Simulation summary

According to r2SCAN, tetragonal BeZnS2 [No. 115] (remark: doubtful: it includes the strain energy of another functional's geometry) has a formation energy of -1.1 eV/atom.
According to PET-OMAD-S (machine-learned potential), Sr4TeSe3 [Pm-3m] has a formation energy of -2.0 eV/atom.
According to PET-MAD-S 1.6 (machine-learned potential), cubic TiTaCu2 [No. 225] has a formation energy of 0.1 eV/atom.
According to PBE, CaIn2 [P63/mmc] has a formation energy of -0.4 eV/atom.
At the PBEsol level, trigonal ordered Cd0.5Hg0.5S [No. 156] shows a formation energy of -0.4 eV/atom.
At the PBEsol level, rhombohedral CdCS3 [No. 167] shows a formation energy of 0.0 eV/atom.
At the PET-OMat-S (machine-learned potential) level, D022-TiGa3 [I4/mmm] shows a formation energy of -0.4 eV/atom.
At the PBEsol level, rhombohedral AlZrCN [No. 160] shows a formation energy of -0.8 eV/atom.
At the MACE-MPA-0 (machine-learned potential) level, tetragonal MoRuNiAl [No. 99] shows a formation energy of -0.3 eV/atom.
According to PBEsol, orthorhombic Hf3GeO8 [No. 71] has a formation energy of -3.1 eV/atom.
At the PET-OMat-S (machine-learned potential) level, rhombohedral HfVN2 [No. 160] shows a formation energy of -1.2 eV/atom.
According to LAK, antiperovskite Sr3NSb [No. 221] has a formation energy of -1.0 eV/atom.